When ordered Sn0.75Si0.25 (P3m1, #156) (under biaxial strain of -1% in the (0001) plane) is calculated with PBE+D3(BJ), the energy relative to the unstrained cell is 2.073 meV/atom and the mean in-plane stress, positive in tension is -1.090 GPa.
We ran PET-OMAD-S (machine-learned potential) on ordered Ga0.5Al0.5As (C222, #21) (under biaxial strain of -1.5% in the (010) plane) and found that its energy relative to the unstrained cell is 3.233 meV/atom and its mean in-plane stress, positive in tension is -1.534 GPa.
When tetragonal bismuth oxychloride (uniaxial [001] strain of +2%) is calculated with MACE-MPA-0+D3(BJ) (machine-learned potential), the energy relative to the unstrained cell is 0.824 meV/atom and the uniaxial stress, positive in tension is 0.675 GPa.
We ran PET-OMat-S (machine-learned potential) on Sc7InN8 (R-3m) (+1.12% shear strain between [0001] and [1-100]) and found that its energy relative to the unstrained cell is 0.508 meV/atom and its shear stress is 1.284 GPa.